PBEsol with spin-orbit coupling predicts that a CuInP2S6-type monolayer of CuInP2S6 in its polar form (the polar form is taken with its dipole pointing up, doped by two symmetric gates, carriers at 300 K, atoms held fixed) (remark: not checked against measurements; rough if the carriers fill a light pocket) has a Fermi energy minus valence-band-edge energy at a sheet hole density of 10×10¹³ cm⁻² of -88 meV, a Fermi energy minus valence-band-edge energy at a sheet hole density of 3×10¹³ cm⁻² of -39 meV, a Fermi energy minus valence-band-edge energy at a sheet hole density of 1×10¹³ cm⁻² of -7 meV, an E_F − E_C at n = 1×10¹³ cm⁻² of 83 meV and an E_F − E_C at n = 3×10¹³ cm⁻² of 228 meV.
r²SCAN with HSE06 band edges gives an oxygen-for-nitrogen substitution (O_N) in α-silicon nitride (space group P31c, #159) (6c site, 3-fold coordinated by silicon, average site–Si distance 1.73 Å) (remark: this method missed its lab check on levels) a zero-phonon energy for hole capture at a centre of charge -1 of 3.91 eV, a lattice reorganization energy λ (h⁺ capture, initial q = -1) of 1.37 eV, a mean energy of the phonons coupled to hole capture by a centre of charge -1 of 83 meV, a lower-bound estimate of the Huang–Rhys parameter S for hole trapping in charge state -1 of 16.5, a classical barrier ΔE_b for non-radiative hole capture in the -1 charge state of 1.18 eV and a PL FWHM (300 K, hole capture, initial charge -1) of 0.82 eV.
r²SCAN on r²SCAN+rVV10 geometries gives a surface Ni atom (bonded to 6 Al and 4 Ni, and to C and S of the adsorbate; 0.1 Å below the adsorbate-free surface's top heavy atom) beside intact adsorbed COS on clean NiAl(110) surface (θ = 1.08 nm⁻²) (remark: at best metastable, as a reacted form is lower) a Ni Bader charge (ground state) of -1.12 e and a Bader atomic charge q(Ni) in the core-hole final state, hole charge counted of -0.43 e.
LAK on r²SCAN geometries gives an O atom (bonded to 1 In and 2 Ga; 2.28 Å from the defect) at an O vacancy holding two H (charge +2; as one H on metal and a hydroxyl; the missing O was bonded to 1 In, 1 Ga and 2 Zn; nearest metals Ga at 1.8 Å, In at 2.1 Å, Zn at 2.4 Å, Zn at 2.5 Å and In at 3.5 Å) in amorphous InGaZnO4 cooled from the melt at 270 K/ps (remark: such values missed their lab check; a learned potential made the glass; the sign means little, as η is near 1) an oxygen-17 quadrupolar coupling C_Q of 3.23 MHz.
PBE0-D3(BJ)//ωB97X-D3(BJ) predicts that the gas-phase DEA reaction AlF2Cl + e⁻ → AlF2 + Cl⁻ (remark: not checked against measurements) has a thermodynamic energy threshold E_thr at 0 K of 1.32 eV.
DFT-r2SCAN predicts that Ni-site Si at the commensurate NiAl(110)/TaN(0001) heterointerface, with TaN in the WC structure type and Ta-terminated (interfacial solute density of one atom per 1.51 nm², 13:20 surface cells in coincidence at 16.1°, TaN side strained by 1.5% and -0.6%) (remark: not checked against measurements; an idealized interface, with no sites tried inside the TaN) has a segregation energy at the most stable site, relative to a substitutional site in bulk NiAl (negative = favorable segregation) of -1.42 eV.
BEEF-vdW on rescaled rev-vdW-DF2 geometries predicts that Zn substituting for one Mo atom at a depth of 2.1 Å in Mo(110) (remark: the same calculation in rev-vdW-DF2 missed its lab check on pure metals) has a substitution energy of Zn for Mo relative to bulk Zn and bulk Mo of 0.65 eV and a seg. energy (ref. like site at depth 4.4 Å, negative favors this site) of 0.13 eV.
transition-state theory on rev-vdW-DF2//r²SCAN+rVV10 gives the reaction OH* + AcOH → OAc* + H2O (AcOH = acetic acid) on amorphous SiO2 with 4.1 OH per nm² (1.45 nm² cell, gas at 10 Pa) (remark: this method missed its lab check on sticking probabilities; one patch of a glass that a learned potential made; the slab has a lower form) an Arrhenius activation energy E_a with the adsorbed state as initial state, T = 250 °C of 1.00 eV, a log10 of the forward rate constant from the adsorbed state (s⁻¹) at 250 °C of 2.6, a log k_b (base 10, backward reaction, s⁻¹) at 250 °C of 6.8 and a log10 of the probability of reaction per gas-surface collision at 250 °C of -6.1.
DFT (LDA) gives rock salt AlN with Dy on 33.3% of the cation sites (stress-free, one quasi-random Al32Dy16N48 cell) (remark: not checked against measurements) an a-axis length of 4.390 Å.
B2GP-PLYP-D3(BJ)//ωB97X-D3(BJ) gives the gas-phase ion-pair formation e⁻ + GeMeCl → GeMe⁺ + Cl⁻ + e⁻ (remark: not checked against measurements) a thermodynamic energy threshold E_thr at 0 K of 7.58 eV.
RPBE on rescaled rev-vdW-DF2 geometries predicts that the Si-terminated ZrSi2(021) slab with Mo substituted at one Si site 5.6 Å below the surface (axes c < a < b, Mo relaxes off the site) (remark: the same calculation in rev-vdW-DF2 missed its lab check on pure metals) has a substitution energy of Mo for Si relative to bulk Mo and bulk Si of 1.94 eV.
HISS gives an O vacancy near the interface of SiO2 on Si0.75Ge0.25(001) strained to Si (2-coordinated site (all Si) in amorphous SiO2, 2.7 Å away from interface 1) (remark: one site in one model; one charge is only metastable; the same calculation in HSE06 missed its lab check) a +1/0 CTL relative to the Si0.75Ge0.25 VBM of -2.96 eV.
ωB97X-D3(BJ) predicts that gaseous Ti(C5Me5)(OMe)3⁺ (doublet, cation of: trimethoxo(pentamethylcyclopentadienyl)titanium) has a lowest net spin population on one methoxy moiety from Hirshfeld partitioning of 0.00 and a highest net spin population on one methoxy moiety from Hirshfeld partitioning of 0.06.
r²SCAN ΔSCF gives Zr on Hf's site next to interstitial O in monoclinic HfO2 (space group P21/c) (charge +2, atom: O with 2 O at 1.47 to 1.50 Å and 2 Hf at 2.27 to 2.61 Å, part of the defect) (remark: such values missed their lab check; less sure, as charge may have moved towards the hole) an O 1s core-level shift with respect to the site-averaged pristine bulk value of 5.48 eV and a ΔE_B(O 1s) due to final-state effects (vs. site-averaged O in the pristine host) of -0.65 eV.
B3LYP-D4/C-PCM gives the intermediate in the aqueous cleavage of the Si-Si bond of SiH-Si under the dimer of a nine-atom cage cut from Si(100) and capped with H (a cluster model of silicon) by water (3 further explicit waters, in pure water, direct path with no adduct; at this point: with the bond broken and a new group on the center) an interatomic distance r(Si-Si) for the bond to the departing group of 4.004 Å, a Si–O distance to the incoming group of 1.685 Å and a new bond–leaving group bond angle of 50 °.
r²SCAN-D4//ωB97X-D3(BJ) predicts that the gas-phase dissociative ionization e⁻ + Ru(allyl)I(CO) → Ru(allyl)I + CO⁺ + 2 e⁻ (remark: not checked against measurements) has a thermodynamic energy threshold E_thr at 0 K of 16.23 eV.
RPBE predicts that a single Au atom adsorbed at an A-type, square-microfaceted step of Cu(111) (remark: the same calculation in r2SCAN+rVV10 missed its lab check on metal adatoms) has an E_ad at the lower side of the step edge (isolated-atom reference, negative = stable) of -2.867 eV.
r²SCAN ΔSCF on r²SCAN+rVV10 geometries gives a surface O atom (bonded to H, and to O of the adsorbate; accepting an H bond from O; 0.2 Å above the adsorbate-free surface's top heavy atom) beside reacted atomic O (turned into HO2 (with OH from the slab, on Al)) on amorphous Al2O3 with a surface OH density of 7.2 nm⁻² (θ = 0.90 nm⁻²) (remark: one small patch, and a learned potential made the glass; the surface is metastable, as it has a lower form; other products may be lower) an initial-state contribution to the substrate-referenced oxygen 1s binding-energy shift of 2.10 eV.
r²SCAN ΔSCF predicts that the vacancy–vacancy complex (V_Al–V_N) in wurtzite aluminum nitride (charge 0, atom: Al with 3 N at 1.80 to 1.82 Å, 2.3 Å from the defect) (remark: such values missed their lab check, which had only other elements) has an initial-state Al 2p binding-energy shift with respect to the pristine crystal of 1.09 eV.
DFT-r2SCAN gives the silicon self-interstitial (Si_i) in tetragonal ditantalum silicide (Ta2Si) (space group I4/mcm, #140) (remark: this method missed its lab check on diffusion in compounds; a lower path may exist) an in-plane migration energy E_m (⊥ c) of 2.30 eV and a basal-plane diffusion activation energy Q, E_f + E_m, stoichiometric composition at 300 °C of 7.63 eV.
DFT-r2SCAN predicts that interstitial H in amorphous Ga-Zn oxide (Ga:Zn = 5:1) (charge +1, as a hydroxyl whose O is bonded to Ga at 1.89 Å, Ga at 1.90 Å, with the next O 1.61 Å from H) (remark: a learned potential made the glass; this method's wavenumbers just missed their lab check) has a harmonic O–H stretch wavenumber of 2900 1/cm, a length of the O–H bond of 1.004 Å and a Q_B(H) of 0.64 e.
r²SCAN on HSE06 geometries gives interstitial As in zinc-blende GaAs (space group F-43m) (charge 0, spin 1/2, about Cs symmetry, nucleus: As with 4 Ga at 2.44 to 2.48 Å, 3.24 Å from the atom with the most spin, mean of 2 alike) an eQV_zz/h at the ⁷⁵As nucleus of 11.1 MHz and a Voronoi atomic spin population ρ of 0.034 electrons.
DFT-HSE06 predicts that a Ga DB (As_2O back-bonded) near Al2O3/In0.5Ga0.5As(001) with cation termination (0.5 Å into the In0.5Ga0.5As from interface 2, the lower cation-terminated (001) face of In0.5Ga0.5As against Al2O3, total charge 0, reaction: Ga• + HCl → Ga-Cl + H) (remark: one path at one site in one model; the dangling bond's spin starts on another atom; the released atom ends up bonded, not free; not checked against measurements) has a forward barrier height of 0.13 eV.
r²SCAN ΔSCF gives Ge on Zr's site next to a vacancy of O in monoclinic ZrO2 (space group P21/c) (charge -2, on the O site with 3 Zr at 2.05 to 2.16 Å, atom: O with 1 Ge at 1.96 Å and 2 Zr at 2.02 to 2.14 Å, 2.0 Å from the defect) (remark: such values missed their lab check) an O 1s binding energy shift with respect to the corresponding site in the pristine bulk of -0.53 eV, an O 1s core-level shift with respect to the site-averaged pristine bulk value of -0.76 eV, an initial-state term of ΔE_B(O 1s) (defective minus perfect crystal, same site) of -0.37 eV and a ΔE_B(O 1s) due to final-state effects (vs. the same site in the pristine host) of -0.16 eV.